Computed values

Formula & Symmetry & Case & Functional & Remark & Result \\
\hline
monoclinic magnesium metasilicate & C2/m, #12 & (100) surface, 12.6 Å thick film & LAK & - & ionization potential (IP) 8.13 eV \\
rhombohedral Co4SiGe3 & R3, #146 & point defect Ga_Si, on 1 of 4 sublattice sites & DFT (PBE) & - & calculated highest occupied to lowest unoccupied eigenvalue gap 0.000 eV \\
WMoO6 & Pm & sheet, 1 layer & optB88-vdW & doubtful & conduction band minimum below the vacuum level 7.73 eV \\
monoclinic LaYNb2O8 (lanthanum yttrium niobium oxide) & C2, #5 & point defect Ti_Nb (site 2 of 2), on 1 of 4 sublattice sites & WC & - & total magnetic moment per cell 0.938 Bohr magnetons; largest on-site spin moment 0.146 Bohr magnetons \\
fcc palladium & - & - & DFT-LDA & doubtful & DOS near E_F (about ±0.4 eV) 1.581 states/eV per atom \\
trigonal InGaAs2 (indium gallium arsenide) & P3m1, #156 & point defect In_As^0 (next to 3 Ga and 1 In), periodic cell with 36 atoms & DFT (PBEsol) & - & average outward relaxation of the first-neighbor shell around the defect 0.112 Å; maximum atomic displacement in the host lattice 0.149 Å \\
orthorhombic Au-In compound Au3In & Pmmn, #59 & (100) surface, 4.7 Å thick film & DFT-LDA & doubtful: it includes the strain energy of another functional's geometry & surface energy γ 0.98 J/m² \\
triclinic In2Ga3Sb5 (indium gallium antimonide) & P1, #1 & - & r2SCAN meta-GGA & - & cell parameter a 4.458 Å; b-axis lattice constant 4.458 Å; unit-cell parameter c 18.42 Å \\
rhombohedral potassium bismuth sulfide & R-3m, #166 & point defect Ar_i^0, 28-atom supercell, referenced to the pure elements & r2SCAN meta-GGA & - & ΔE_f 2.25 eV \\
D022 titanium trialuminide & - & (100) surface, 5.8 Å thick film & DFT (PBE) & - & DOS near E_F (about ±0.2 eV) 0.886 states/eV per atom \\
rhombohedral Co-Pd compound CoPd & R-3m, #166 & (11-20) surface, 9.2 Å thick film & MEAM (force field) & - & surface energy γ 2.04 J/m² \\
triclinic Ga4Al4SiGe3O20 & P1, #1 & - & HSEsol & doubtful: it includes the strain energy of another functional's geometry & mixing energy relative to GaAlGeO5 and GaAlSiO5 in the Pc structure 0.456 meV atom⁻¹ \\